Crystal	Symmetry	Case	Theory	Remark	Local p-channel spin population (PAW-sphere projection) [electrons]
rutile SnO2	P42/mnm	C on O's site, charge +3, spin 1/2, about C1 symmetry, nucleus: O with 3 Sn at 2.04 to 2.06 Å, 2.67 Å from the atom with the most spin	HSE	this charge is never the stable one; a lower, rearranged state exists	0.039
β-gallium oxide	-	Au_Ga defect, charge -1, spin 1/2, on the Ga site with 6 O at a mean 2.00 Å, about C1 symmetry, nucleus: O with 3 Ga at 1.85 to 2.08 Å and 1 Au at 2.17 Å, 2.17 Å from the atom with the most spin	HSE	-	0.087
α-alumina	R-3c	Zn_Al-Va_O associate, charge +2, spin 1/2, about C1 symmetry, nucleus: O with 4 Al at 1.87 to 1.96 Å, 3.77 Å from the atom with the most spin	HSE	-	0.021
HZO	Pc	Si_Hf-Sr_Hf associate, polar orthorhombic phase, Hf and Zr in alternate (001) planes, charge -1, spin 1/2, about C1 symmetry, nucleus: O with 1 Si at 1.68 Å, 1 Zr at 2.25 Å and 1 Sr at 2.62 Å, 2.07 Å from the atom with the most spin	HSE	this charge is never the stable one	0.298
monoclinic HfO2	P21/c	Ca on Hf's site next to S on O's site, charge +1, spin 1/2, on the O site with 3 Hf at a mean 2.08 Å, about C1 symmetry, nucleus: O with 1 S at 2.09 Å and 3 Hf at 2.15 to 2.20 Å, 2.09 Å from the atom with the most spin	HSE	this charge is never the stable one	0.202
cubic Y2O3	Ia-3	Si on Y's site next to Zr on Y's site, charge +1, spin 1/2, on the Y site with 6 O at a mean 2.28 Å and the Y site with 6 O at a mean 2.28 Å, about C1 symmetry, nucleus: O with 1 Zr at 2.14 Å and 3 Y at 2.29 to 2.36 Å, 2.14 Å from the atom with the most spin	HSE	this charge is never the stable one	0.008
monoclinic zirconia	P2₁/c	C_O-Ge_Zr associate, charge +1, spin 1/2, on the O site with 4 Zr at a mean 2.21 Å, about C1 symmetry, nucleus: O with 3 Zr at 2.09 to 2.18 Å, 2.73 Å from the atom with the most spin	HSE	this charge is never the stable one	0.013
aluminum nitride	-	Zn_Al-Hᵢ associate, charge +1, spin 1/2, about Cs symmetry, nucleus: N with 3 Al at 1.86 to 1.90 Å and 1 Zn at 1.89 Å, 3.35 Å from the atom with the most spin, mean of 2 alike	HSE	-	0.080